First-principles data

compound & symmetry & case & functional & result \\
\hline
LaAu$_{2}$Ag$_{2}$ & I4/mmm, tetragonal & (100) face, 10.0 Å slab & HSE06 hybrid DFT & N(E) within ~0.2 eV of E$_{F}$ 0.377 states/eV per atom \\
AlB2-type CrB2 & P6/mmm & (11-20) surface, 5.9 Å film & r²SCAN+rVV10 & N(E) within ~0.2 eV of E$_{F}$ 0.294 states/eV per atom; spin polarization near the Fermi level -26.52 %; maximum site-projected spin moment 0.975 Bohr magnetons \\
InAu2Sb & Pmmn & (100) surface, 4.3 Å film & r2SCAN meta-GGA & N(E) within ~0.2 eV of E$_{F}$ 0.645 states/eV per atom \\
Zr$_{8}$N$_{2}$O$_{3}$ & C2/m, monoclinic & (110) face, 16.4 Å slab & r2SCAN meta-GGA & N(E) within ~0.2 eV of E$_{F}$ 0.553 states/eV per atom \\
In$_{4}$SnTe$_{5}$ & I4/mmm, tetragonal & - & BEEF-vdW & N(E) within ~0.2 eV of E$_{F}$ 0.513 states/eV per atom \\
CaRh2GaSi & I4mm & (100) surface, 8.2 Å film & HSE06 hybrid DFT & N(E) within ~0.2 eV of E$_{F}$ 0.399 states/eV per atom \\
Ru$_{3}$RhAl$_{4}$ & I4/mmm, tetragonal & - & HSE06 hybrid DFT & N(E) within ~0.2 eV of E$_{F}$ 0.406 states/eV per atom \\
Hf$_{2}$Si & - & (100) surface slab, ca. 10 Å thick, outermost hafnium exchanged for niobium & DFT-LDA & N(E) within ~0.2 eV of E$_{F}$ 0.969 states/eV per atom \\